{"formula": "bare Mo(110) versus amorphous Si3N4 with 4.3 NH2 and 4.3 NH per nm²", "case": "initial uptake of MoCl5 after the inhibitor diethyl disulfide (100 Pa; a layer with a one-molecule gap in each cell wherever it stays), precursor at 10 Pa", "xc": "transition-state theory on rev-vdW-DF2//r²SCAN+rVV10 (no better than guessing on published processes)", "remark": "this method missed its lab check on sticking probabilities; first steps on ideal surfaces, not a film's selectivity; one patch of a glass that a learned potential made; the slab has a lower form; this approach missed its lab check on selectivity; uptake on Mo(110) is rough; uptake on Si3N4 may be too high", "log10 of the uptake rate on Mo(110) over that on Si3N4 (250 °C)": 0.0, "log10 of the uptake rate on Mo(110) over that on Si3N4 (400 °C)": 0.5}